Simulation summary

Crystal  Symmetry  Case  Method  Remark  Result
Mn<sub>2</sub>FeGa  P4/mmm  neutral Mn vacancy, periodic cell with 32 atoms  DFT-PBEsol  -  mean density of states in a window of roughly ±0.4 eV centred on E<sub>F</sub> 0.926 states/eV per atom; spin polarization ratio near the Fermi energy 14.81 %; net μ<sub>spin</sub> per cell 43.8 μ_B; maximum spin magnetic moment on a single atom 2.082 μ_B
WPd<sub>3</sub>Cu<sub>2</sub>  P4/mmm  Ag-on-Cu substitution, site fraction 1/8  HISS  -  mean density of states in a window of roughly ±0.4 eV centred on E<sub>F</sub> 0.387 states/eV per atom
RuCoPbO<sub>6</sub>  P312  neutral He interstitial, periodic cell with 27 atoms  optB88-vdW  -  mean density of states in a window of roughly ±0.4 eV centred on E<sub>F</sub> 0.516 states/eV per atom; spin polarization ratio near the Fermi energy 14.45 %; net μ<sub>spin</sub> per cell 3.072 μ_B; maximum spin magnetic moment on a single atom 0.663 μ_B
Ba<sub>4</sub>Sc<sub>3</sub>O<sub>10</sub>  I4/mmm  -  vdW-DF3-opt1  -  mean density of states in a window of roughly ±0.4 eV centred on E<sub>F</sub> 0.977 states/eV per atom
Sc3Ni7P4  C2/m  neutral Sc vacancy (16-fold site), 28-atom cell  r2SCAN+rVV10  -  mean density of states in a window of roughly ±0.4 eV centred on E<sub>F</sub> 0.574 states/eV per atom
TaNb<sub>3</sub>Mn<sub>2</sub>Ru<sub>6</sub>  I4mm  -  DFT-PBEsol  -  mean density of states in a window of roughly ±0.4 eV centred on E<sub>F</sub> 0.736 states/eV per atom; spin polarization ratio near the Fermi energy 13.59 %; maximum spin magnetic moment on a single atom 3.529 μ_B; Ta<sub>2</sub>MnRu<sub>3</sub>–Nb<sub>2</sub>MnRu<sub>3</sub> mixing energy (P4/mmm endmembers as reference) -0.101 meV per atom
Ta<sub>10</sub>Ge<sub>7</sub>  P-31m  -  HISS  -  mean density of states in a window of roughly ±0.4 eV centred on E<sub>F</sub> 0.354 states/eV per atom
LaIr2B2N  I4/mmm  Pb substituting for Ir, 1 in 10  r2SCAN+SOC  -  mean density of states in a window of roughly ±0.4 eV centred on E<sub>F</sub> 0.301 states/eV per atom
W<sub>5</sub>Mo<sub>7</sub>  C2/m  -  DFT-r2SCAN  doubtful  mean density of states in a window of roughly ±0.4 eV centred on E<sub>F</sub> 0.503 states/eV per atom
Ba2Pd4SnSb3  P-4m2  -  HISS  -  mean density of states in a window of roughly ±0.4 eV centred on E<sub>F</sub> 0.413 states/eV per atom
Zr<sub>3</sub>InB  Pm-3m  C-on-B substitution, 12.5% C-doped  OFR2  -  mean density of states in a window of roughly ±0.4 eV centred on E<sub>F</sub> 0.563 states/eV per atom
ZrCo<sub>3</sub>B<sub>2</sub>  R-3m  Ta-on-Zr substitution (site 1 of 2), site fraction 1/6  DFT-r2SCAN  -  mean density of states in a window of roughly ±0.4 eV centred on E<sub>F</sub> 0.498 states/eV per atom
ScHfPd6  P63/mmc  Mn substituting for Sc, 1 in 4  DFT-PBEsol  -  mean density of states in a window of roughly ±0.4 eV centred on E<sub>F</sub> 0.568 states/eV per atom; spin polarization ratio near the Fermi energy 5.60 %; net μ<sub>spin</sub> per cell 3.819 μ_B; maximum spin magnetic moment on a single atom 3.867 μ_B
Na<sub>3</sub>B<sub>20</sub>  P2/m  -  SG4  -  mean density of states in a window of roughly ±0.4 eV centred on E<sub>F</sub> 0.093 states/eV per atom
Hf<sub>5</sub>TiN<sub>6</sub>  P-6m2  neutral Ti-on-Hf antisite defect (site 1 of 3), periodic cell with 48 atoms  mBEEF  -  mean density of states in a window of roughly ±0.4 eV centred on E<sub>F</sub> 0.260 states/eV per atom
Ti<sub>3</sub>SnC  C2/m  vanadium-on-Ti substitution (site 2 of 2), site fraction 1/18  GAM  -  mean density of states in a window of roughly ±0.4 eV centred on E<sub>F</sub> 0.933 states/eV per atom
LaAu4ZnAl2  R-3m  neutral Al-on-Au antisite (4-fold site), 32-atom cell  HLE17  -  mean density of states in a window of roughly ±0.4 eV centred on E<sub>F</sub> 0.849 states/eV per atom
SnTe<sub>3</sub>  P4/mmm  In-on-Sn substitution, site fraction 1/8  DFT-HSE06  -  mean density of states in a window of roughly ±0.4 eV centred on E<sub>F</sub> 0.430 states/eV per atom
YScFe<sub>2</sub>CGe<sub>2</sub>  Cm  -  vdW-DF3-opt1  -  mean density of states in a window of roughly ±0.4 eV centred on E<sub>F</sub> 0.557 states/eV per atom
Pt5S2Se3Te5  P3m1  -  rVV10  -  mean density of states in a window of roughly ±0.4 eV centred on E<sub>F</sub> 0.360 states/eV per atom
IrRhPd  P-3m1  neutral Ir-on-Pd antisite defect, periodic cell with 54 atoms  DFT-r2SCAN  -  mean density of states in a window of roughly ±0.4 eV centred on E<sub>F</sub> 1.205 states/eV per atom
Y<sub>6</sub>As<sub>2</sub>SbBi<sub>3</sub>  P-1  neutral Y vacancy (next to 2 As, 3 Bi and 1 Sb), periodic cell with 36 atoms  DFT-HSE06  -  mean density of states in a window of roughly ±0.4 eV centred on E<sub>F</sub> 0.220 states/eV per atom
Ba<sub>2</sub>AgCu  R3m  neutral Ba vacancy (site 1 of 2), periodic cell with 28 atoms  DFT (LDA)  -  mean density of states in a window of roughly ±0.4 eV centred on E<sub>F</sub> 0.632 states/eV per atom
YZrP<sub>2</sub>  R-3m  neutral Zr interstitial, periodic cell with 28 atoms  OFR2  -  mean density of states in a window of roughly ±0.4 eV centred on E<sub>F</sub> 0.392 states/eV per atom